Calculated properties

* HfZrO2Se2 [Pmm2], at 5 GPa: PBEsol (remark: doubtful) static ε$_{r}$ 45
* monoclinic BaMg$_{2}$O$_{7}$Si$_{2}$ [C2/c, #15], -1% uniaxial strain along [100]: PBEsol static ε$_{r}$ 10
* trigonal CaO$_{6}$TeZr [P312, #149]: PBEsol static ε$_{r}$ 13
* cubic HgKRbTe [F-43m, #216]: PBEsol static ε$_{r}$ 14